{"formula": "alpha-aluminum(III) oxide", "case": "Ga_Al-O_i associate, charge -1, spin 1/2, about C1 symmetry, nucleus: O with 3 Al at 1.85 to 2.05 Å and 1 O at 1.86 Å, part of the defect, 1.86 Å from the atom with the most spin", "xc": "DFT-HSE06", "remark": "this charge is never the stable one", "isotropic ¹⁷O hyperfine coupling a [MHz]": -68.8, "axial ¹⁷O hyperfine coupling b (A∥ = a + 2b) [MHz]": -79.0, "quadrupole coupling eQVzz/h of ¹⁷O [MHz]": -6.20, "field-gradient asymmetry η": 0.51, "net spin on the atom (in its Voronoi cell) [electrons]": 0.443, "net s spin on the atom (in its PAW sphere) [electrons]": 0.011}
{"formula": "gaseous Fe(CO)3(NCMe)", "case": "name: (acetonitrile)tricarbonyliron", "xc": "ωB97M-V//ωB97X-D3(BJ)", "remark": "spin-contaminated", "change in the anion's energy on relaxing from the neutral's geometry (the anion is rearranged) [eV]": -1.29}